Within ωB97X-D3(BJ), gaseous AlHI⁺ (singlet, cation of: hydridoiodoaluminium) is found to have a ZPE of 0.207 eV.
Within PBE0-D3(BJ)//ωB97X-D3(BJ), the GeH3⁻ + I dissociation channel of electron attachment to an isolated GeH3I molecule (remark: not checked against measurements) is found to have a thermochemical onset at 0 K of 1.28 eV.